Simulation summary

| Compound | Space group | Case | Functional | Remark | Result |
|---|---|---|---|---|---|
| tetragonal Ru2AuAl3 | P4/mmm | (110) surface plane, slab thickness = 4.3 Å | r2SCAN+SOC | - | density of states within about 0.2 eV of the Fermi level 0.733 states/eV per atom |
| tetragonal BaCa2Ti2H14 | I4/mmm | neutral missing H atom (2-fold site), 38-atom supercell | DFT (r2SCAN) | - | net spin moment of the cell 1 μB; largest spin moment on one atom 0.475 μB |
| orthorhombic HfTi2O | Cmmm | (100) surface plane, slab thickness = 6.9 Å | SCAN+rVV10 | - | density of states within about 0.2 eV of the Fermi level 1.042 states/eV per atom |
| trigonal La3NiIn5 | P31m | neutral antisite Ni on the In sublattice (9-fold site), 27-atom simulation cell, with respect to the elemental phases | rVV10 | doubtful: it includes the strain energy of another functional's geometry | formation energy 0.24 eV |
| cubic MgAuIn | F-43m | Ag on the In site, site fraction 1/16 | HISS | - | density of states within about 0.4 eV of the Fermi level 0.371 states/eV per atom |
| orthorhombic La2WO6 | Pmn21 | (100) surface plane, slab thickness = 11.0 Å | DFT (PBEsol) | - | surface energy 0.98 J/m² |
| hexagonal CoNi2InSb | P-6m2 | (11-20) surface plane, slab thickness = 8.2 Å | optB88-vdW | - | density of states within about 0.2 eV of the Fermi level 0.959 states/eV per atom; spin polarisation near the Fermi level -28.11 %; largest spin moment on one atom 0.962 μB |
| tetragonal MnFe5Ni4 | P4mm | - | SevenNet-l3i5 (machine-learned potential) | - | elastic constant C44 122.2 GPa; Poisson's ratio (Hill average) 0.326; longitudinal speed of sound in a polycrystal 5.832 km/s; transverse speed of sound in a polycrystal 2.961 km/s; elastic Debye temperature 436.9 K |
| tetragonal Sr2MgPd4Sb3 | P-4m2 | Bi on the Sb site (5-fold site), with 16.7% bismuth | DFT (PBEsol) | - | density of states within about 0.4 eV of the Fermi level 0.432 states/eV per atom |
| rhombohedral Sb2Se2Te | R3m | Re on the Sb site (next to 6 Se), site fraction 1/14 | rVV10 | - | net spin moment of the cell 2 μB; largest spin moment on one atom 1.210 μB |
| Nb5S2 | I4/mmm | neutral O interstitial, 35-atom cell, Nb-rich | MACE-MPA-0 (machine-learned potential) | - | formation energy -2.65 eV |
| rhombohedral CoNiSn4 | R-3m | (11-20) surface plane, slab thickness = 8.7 Å | DFT (r2SCAN) | - | work function 4.62 eV |